First-principles data

DFT-r2SCAN predicts that lead on the titanium site in tetragonal BTO (remark: the perfect host is probably unstable at 0 K) has a Bader charge of the Pb atom in charge state 0 of 2.19 e and a Bader charge of the Pb atom in charge state -2 of 1.41 e.